[r2SCAN + T-matrix] diamond cubic Si, Se_{Si}, q = +2 (remark: not checked against measurements): resonant phonon-scattering frequency = 7.1 THz
[HSE06 (partly with r2SCAN force constants) + T-matrix] 3C-SiC (F-43m), interstitial Cl, charge +1 (remark: not checked against measurements; the defect's scattering is probably a little low; a weak resonance can come from the cell's size; from a small supercell, whose images affect the defect strongly): resonant phonon-scattering frequency = 4.6 THz
[r2SCAN + T-matrix] α-Al2O3 (#167), Se_{O}, uncharged (remark: not checked against measurements): resonant phonon-scattering frequency = 4.1 THz
[HSE06 (partly with r2SCAN force constants) + T-matrix] C (#227), Al_{i}, q = +2, 1 unpaired spin (remark: not checked against measurements; leaves out scattering by the defect's spin or reorientation; from a small supercell, whose images affect the defect strongly): resonant phonon-scattering frequency = 9.7 THz
[r2SCAN + T-matrix] 2H-AlN, Mn_{Al}, -1 charge state with 5 unpaired e⁻ (remark: not checked against measurements; the defect's scattering is probably a little low; a weak resonance can come from the cell's size; leaves out scattering by the defect's spin or reorientation): resonant phonon-scattering frequency = 5.0 THz
[PBEsol (partly with r2SCAN force constants) + T-matrix] cubic BAs, Zn_{i}, q = +2 (remark: not checked against measurements): resonant phonon-scattering frequency = 3.5 THz
[PBEsol (partly with r2SCAN force constants) + T-matrix] zinc blende Ge0.5Si0.5, Ru_{Si}, ordered cell, neutral defect (remark: not checked against measurements; from a small supercell, whose images affect the defect strongly; the real, disordered material conducts heat much less well): resonant phonon-scattering frequency = 2.0 THz
[r2SCAN + T-matrix] wurtzite GaN (#186), Au_{Ga}, +1 charge state with 3 unpaired e⁻ (remark: not checked against measurements; the defect's scattering is probably a little low; a weak resonance can come from the cell's size; leaves out scattering by the defect's spin or reorientation): resonant phonon-scattering frequency = 2.2 THz